Calculated properties

Formula  Space group  Functional  Formation energy per atom [eV/atom]
C10H12N4OS  #2  r2SCAN+rVV10  -0.07